GGA-PBEsol run on substitutional Zn on the Al site at the Σ3 (112)[1-10] symmetric tilt grain boundary of CsCl-type RuAl, solute coverage of one atom per 0.87 nm² (remark: not checked against measurements) finished: energy of the solute at its most stable segregation site minus that on a substitutional site in bulk RuAl = -0.28 eV